Simulation summary

Lu$_2$Ge$_2$O$_5$ in #164, in the Sc$_2$Ge$_2$O$_5$ lattice; SG4 (remark: doubtful: the k-mesh, or the interpolation on it, may be too coarse); onset of strong absorption (10 per μm) 2.262 eV